When Ru_C in 4H-SiC (2a site, CN = 4 (Si), d_avg = 1.89 Å) is calculated with r²SCAN, the dNN(Ru–C) at q = +3 is 2.25 Å, the off-center distance of the Ru dopant, charge state +3 is 0.89 Å, the dNN(Ru–Si) at q = +2 is 2.20 Å, the off-center distance of the Ru dopant, charge state +2 is 0.89 Å, the dNN(Ru–Si) at q = +1 is 2.21 Å and the off-center distance of the Ru dopant, charge state +1 is 0.59 Å.